When CH₄ on clean IrO₂(110) (molecular adsorbate, areal density 0.83 nm⁻²) is calculated with rev-vdW-DF2 (remark: the thin slab distorts), the shortest bond from adsorbate H to surface Ir is 1.88 angstrom.